Calculated properties

NbAsP (C2/m), (100) surface, 11.9 Å film; GGA-PBEsol; work function: 3.78 eV